TlZrTe3 (Pmmn) | r2SCAN+rVV10 | magnetic moment per atom: 0.00 Bohr magnetons per atom
TiOF2 (Cmcm) | r2SCAN+rVV10 | magnetic moment per atom: 0.00 Bohr magnetons per atom
Hg2S4TaV (R3m) | PBEsol (remark: the magnetic order is undecided) | magnetic moment per atom: 0.03 Bohr magnetons per atom
Tl3InCl4 (Pmm2) | r2SCAN+rVV10 | magnetic moment per atom: 0.00 Bohr magnetons per atom
Cd2LiNaSb2 (P3m1) | r²SCAN | magnetic moment per atom: 0.00 Bohr magnetons per atom
Zr4B2SbTe (P-6m2) | r2SCAN+rVV10 | magnetic moment per atom: 0.00 Bohr magnetons per atom
CuSb3Sr3Zn (R3) | PBE | magnetic moment per atom: 0.00 Bohr magnetons per atom
double perovskite Ca2INaO6 | r²SCAN | magnetic moment per atom: 0.00 Bohr magnetons per atom
Ca5HSb3 (Pnma) | HSE06 | magnetic moment per atom: 0.00 Bohr magnetons per atom
As2SSn (P21/m) | r2SCAN+rVV10 | magnetic moment per atom: 0.00 Bohr magnetons per atom
L12 Pt3Ti (Pm-3m) | r²SCAN | magnetic moment per atom: 0.00 Bohr magnetons per atom
KSbTe2 (Fd-3m) | r2SCAN+rVV10 | magnetic moment per atom: 0.00 Bohr magnetons per atom
TiNb4In (Cmmm) | PBEsol | magnetic moment per atom: 0.00 Bohr magnetons per atom
ClH2NZn (I212121) | r2SCAN+rVV10 | magnetic moment per atom: 0.00 Bohr magnetons per atom
Sb2OF4 (Cm) | r2SCAN+D3 | magnetic moment per atom: 0.00 Bohr magnetons per atom
Pd6In2B (Fm-3m) | r²SCAN | magnetic moment per atom: 0.00 Bohr magnetons per atom
Ba2O6SnTi (Fm-3m) | HSE06 | magnetic moment per atom: 0.00 Bohr magnetons per atom
Mg3NF3 (Pm-3m) | r2SCAN+rVV10 | magnetic moment per atom: 0.00 Bohr magnetons per atom
Zn3BeTe4 (P-43m) | r2SCAN+rVV10 | magnetic moment per atom: 0.00 Bohr magnetons per atom
AsLi3 (P63/mmc) | HSE06 | magnetic moment per atom: 0.00 Bohr magnetons per atom
BaTl3 (Pm-3m) | r²SCAN | magnetic moment per atom: 0.00 Bohr magnetons per atom
BaMo3S3 (P63/m) | r2SCAN+rVV10 | magnetic moment per atom: 0.00 Bohr magnetons per atom
Br2F4NaSb (P42/m) | r²SCAN | magnetic moment per atom: 0.00 Bohr magnetons per atom
Pd2S3Tl (R-3m) | r²SCAN | magnetic moment per atom: 0.00 Bohr magnetons per atom